First-principles data

gas-phase reaction cyclo[CH2CH2CH2CH2CHCH] → cyclo[CH2CH2CHCH2CHCH] + H by a collision-limit estimate on ωB97M-V//PBE0-D3(BJ) with Lindemann falloff (remark: not checked against measurements) -> log10 of an upper bound on the rate constant in s⁻¹ (300 °C, in 100 Pa of N2) -19.8
gas-phase reaction Al(C2H5)2(CH3O) → Al(C2H5)2 + CH3O by a collision-limit estimate on PBE0-D3(BJ) with Lindemann falloff (remark: not checked against measurements) -> log10 of an upper bound on the rate constant in s⁻¹ (300 °C, in 100 Pa of N2) -22.5
gas-phase reaction Al(N(CH3)2)2Br → Al(N(CH3)2)Br + N(CH3)2 by a collision-limit estimate on r²SCAN-D4//PBE0-D3(BJ) with Lindemann falloff (remark: not checked against measurements) -> log10 of an upper bound on the rate constant in s⁻¹ (300 °C, in 100 Pa of N2) -11.4
gas-phase reaction Ni(Me-amd)2 → Ni(CH3NCNCH3)(Me-amd) + CH3, Me-amd: N,N'-dimethylacetamidinate by a collision-limit estimate on ωB97M(2)//PBE0-D3(BJ) with Lindemann falloff (remark: not checked against measurements) -> log10 of an upper bound on the rate constant in s⁻¹ (300 °C, in 100 Pa of N2) -11.0
the gas-phase reaction Al(N(CH3)2)2(iPr-amd) → Al(N(CH3)2)(iPr-amd) + N(CH3)2, iPr-amd: N,N'-diisopropylacetamidinate by a collision-limit estimate on r²SCAN-D4//PBE0-D3(BJ) with Lindemann falloff (remark: not checked against measurements) -> log10 of an upper bound on the rate constant in s⁻¹ (300 °C, in 100 Pa of N2) -12.8
gas-phase reaction Al(MeCp)Cl2 → AlHCl2 + cyclo[C(CH2)CHCHCHCH] by transition-state theory on ωB97M-V//PBE0-D3(BJ) with Lindemann falloff (remark: this method missed its lab check on main-group rates; a bond opens before this saddle, over an unknown barrier) -> log10 of an upper bound on the rate constant in s⁻¹ (300 °C, in 100 Pa of N2) -7.4
gas-phase reaction Al(CH3CH(CH2)CH3)Cl2 → Al(CH3CHCH2)Cl2 + CH3 by a collision-limit estimate on r²SCAN-D4//PBE0-D3(BJ) with Lindemann falloff (remark: not checked against measurements) -> log10 of an upper bound on the rate constant in s⁻¹ (300 °C, in 100 Pa of N2) -7.5
the gas-phase reaction Co(Me-amd)2 → Co(Me-amd)(CH3) + CH3NCNCH3, Me-amd: N,N'-dimethylacetamidinate by transition-state theory on ωB97M-V//PBE0-D3(BJ) with Lindemann falloff (remark: this method missed its lab check on main-group rates; a ground state's spin is unsure; a bond opens before this saddle, over an unknown barrier) -> log10 of an upper bound on the rate constant in s⁻¹ (300 °C, in 100 Pa of N2) -8.1
gas-phase reaction SiH3N(C(CH3)(NCH3))(CH3) → HMe-amd + SiH2, HMe-amd: N,N'-dimethylacetamidine by transition-state theory on CCSD(T)//PBE0-D3(BJ) with Lindemann falloff (remark: the same calculation in ωB97M-V missed its lab check on main-group rates; the saddle lies below the separated products) -> log10 of an upper bound on the rate constant in s⁻¹ (300 °C, in 100 Pa of N2) -6.5
the gas-phase reaction Co2(CO)8 → Co2(CO)7 + CO by a collision-limit estimate on PBE0-D3(BJ) with Lindemann falloff (remark: not checked against measurements; a ground state's spin is unsure; the products need a change of spin) -> log10 of an upper bound on the rate constant in s⁻¹ (300 °C, in 100 Pa of N2) 6.8
the gas-phase reaction AlI → Al + I by a collision-limit estimate on PBE0-D3(BJ) with Lindemann falloff (remark: not checked against measurements) -> log10 of an upper bound on the rate constant in s⁻¹ (300 °C, in 100 Pa of N2) -25.1
gas-phase reaction Al(CH3)2I → Al(CH3)2 + I by a collision-limit estimate on PBE0-D3(BJ) with Lindemann falloff (remark: not checked against measurements) -> log10 of an upper bound on the rate constant in s⁻¹ (300 °C, in 100 Pa of N2) -16.0
the gas-phase reaction Al(acac)Cl2 → AlCl2 + acac, acac: acetylacetonate by a collision-limit estimate on CCSD(T)//PBE0-D3(BJ) with Lindemann falloff (remark: not checked against measurements) -> log10 of an upper bound on the rate constant in s⁻¹ (300 °C, in 100 Pa of N2) -32.3
the gas-phase reaction Hdmap → CH3N(CH2)CH3 + CH3CHOH, Hdmap: 1-dimethylamino-2-propanol by a collision-limit estimate on ωB97M(2)//PBE0-D3(BJ) with Lindemann falloff (remark: not checked against measurements) -> log10 of an upper bound on the rate constant in s⁻¹ (300 °C, in 100 Pa of N2) -9.8
the gas-phase reaction AlH(CH3)I → AlH(CH3) + I by a collision-limit estimate on PBE0-D3(BJ) with Lindemann falloff (remark: not checked against measurements) -> log10 of an upper bound on the rate constant in s⁻¹ (300 °C, in 100 Pa of N2) -15.9
gas-phase reaction Al(MeCp) → Al + MeCp by a collision-limit estimate on CCSD(T)//PBE0-D3(BJ) with Lindemann falloff (remark: not checked against measurements) -> log10 of an upper bound on the rate constant in s⁻¹ (300 °C, in 100 Pa of N2) -17.0
gas-phase reaction Hacac → CH3C(O)CHC(CH2)OH + H, Hacac: acetylacetone (enol) by a collision-limit estimate on ωB97M(2)//PBE0-D3(BJ) with Lindemann falloff (remark: not checked against measurements) -> log10 of an upper bound on the rate constant in s⁻¹ (300 °C, in 100 Pa of N2) -18.9
the gas-phase reaction Co(tmeda)Cl2 → Co(CH3N(CH2)CH2CH2N(CH3)CH3)Cl + HCl, tmeda: tetramethylethylenediamine by transition-state theory on r²SCAN-D4//ωB97M-V with Lindemann falloff (remark: the same calculation in ωB97M-V missed its lab check on main-group rates; the saddle lies below the separated products; a ground state's spin is unsure; a bond opens before this saddle, over an unknown barrier) -> log10 of an upper bound on the rate constant in s⁻¹ (300 °C, in 100 Pa of N2) -6.3
the gas-phase reaction Ru(CH3)Cp(CO)2 → Ru(CH3)(CO)2 + Cp by a collision-limit estimate on r²SCAN-D4//PBE0-D3(BJ) with Lindemann falloff (remark: not checked against measurements) -> log10 of an upper bound on the rate constant in s⁻¹ (300 °C, in 100 Pa of N2) -15.0
gas-phase reaction CH2CCHCCH → CHCCHCCH + H by a collision-limit estimate on CCSD(T)//PBE0-D3(BJ) with Lindemann falloff (remark: not checked against measurements) -> log10 of an upper bound on the rate constant in s⁻¹ (300 °C, in 100 Pa of N2) -15.9
the gas-phase reaction Al(MeCp)Cl2 → AlCl2 + MeCp by a collision-limit estimate on CCSD(T)//PBE0-D3(BJ) with Lindemann falloff (remark: not checked against measurements) -> log10 of an upper bound on the rate constant in s⁻¹ (300 °C, in 100 Pa of N2) -10.3
the gas-phase reaction CH3CHO → CH3CO + H by a collision-limit estimate on CCSD(T)//PBE0-D3(BJ) with Lindemann falloff (remark: not checked against measurements) -> log10 of an upper bound on the rate constant in s⁻¹ (300 °C, in 100 Pa of N2) -17.6
gas-phase reaction Al(Me-amd)(C2H5)2 → Al(Me-amd)(C2H5) + C2H5, Me-amd: N,N'-dimethylacetamidinate by a collision-limit estimate on PBE0-D3(BJ) with Lindemann falloff (remark: not checked against measurements) -> log10 of an upper bound on the rate constant in s⁻¹ (300 °C, in 100 Pa of N2) -8.6
gas-phase reaction Al(CH3CH(CH2)CH3)2I → Al(CH3CH(CH2)CH3)(CH3CHCH2)I + CH3 by a collision-limit estimate on PBE0-D3(BJ) with Lindemann falloff (remark: not checked against measurements) -> log10 of an upper bound on the rate constant in s⁻¹ (300 °C, in 100 Pa of N2) -8.9